compound & space group & system & method & formation energy [eV] \\
\hline
Ga$_{2}$AlBAs$_{4}$ & P$\bar{4}$2m & neutral antisite boron on the arsenic sublattice, 64-atom cell, from the pure elements & PET-OMat-S (machine-learned potential) & 1.90 \\
Ti$_{2}$TaMoS$_{8}$ & Imm2 & neutral antisite tantalum on the titanium sublattice, 24-atom cell, from the pure elements & r2SCAN+D3(BJ) & 0.63 \\